According to DFT (PBEsol), tin at the aluminum position (site 1 of 2) in ordered In$_{0.6}$Al$_{0.4}$P (Cm) (1 in 6) (remark: doubtful) has a cell spin magnetic moment of 0.250 Bohr magnetons and a maximum site-projected spin moment of 0.031 Bohr magnetons.

At the DFT (r2SCAN) level, the (11-20) surface plane of FeZrSb (P6$_{3}$mc) (4.3 Å film) (remark: doubtful) shows a work function φ of 4.04 eV.

According to vdW-DF, the neutral indium vacancy (7-fold site) in In$_{7}$Mg$_{2}$Ba$_{3}$ (C2/m) (36-atom cell, from the pure elements) (remark: doubtful: it includes the strain energy of another functional's geometry) has a formation enthalpy of 0.60 eV.

At the DFT (LDA) level, the (110) surface plane of Zn$_{2}$PdHf (F-43m) (8.9 Å film) shows a calculated energy gap of 0.00 eV.

According to SG4, the (101) surface plane of AgLaF$_{4}$ (P4/mmm) (13.2 Å film) has an ionization potential (IP) of 6.10 eV.

According to DFT (PBEsol), the (0001) surface plane of Cu$_{3}$Pt (P6$_{3}$/mmc) (10.6 Å film) has a work function φ of 5.25 eV.

At the DFT (r2SCAN) level, NiPt3Cu12 (Im-3m) shows a volume per atom of 12.2 Å3/atom.

According to hybrid DFT (HSE06), Al$_{2}$Si$_{2}$O$_{7}$ (C2/m) has a calculated minimum direct energy gap of 7.353 eV.